| compound | symmetry | theory | La 5d electron count per atom (filled states) | EF-referenced center of mass of the occupied La 5d partial DOS [eV] | La 4f electron count per atom (filled states) | EF-referenced center of mass of the occupied La 4f partial DOS [eV] |
|---|---|---|---|---|---|---|
| Sr5LaMg6 | Immm, #71 | DFT (r2SCAN) | 3.2 | -0.99 | 0.1 | -0.45 |